Crystal  Case  Functional  Remark  Energy of the activated complex relative to the reactant in the gas phase [eV]
reaction RuCp2* → Ru(cyclo[CCHCHCHCH])(Cp)* + H* on Ru(0001) precovered with 10.1 H per nm²  A = 1.59 nm²  RPBE//rev-vdW-DF2  the search may have missed a lower arrangement of the layer; any barrier to entering the layer is left out  0.90